Simulation summary

LiAgGeS3 (P21) by r²SCAN -> mean distance d_avg of the 4 nearest atoms from the Li site 2.431 Å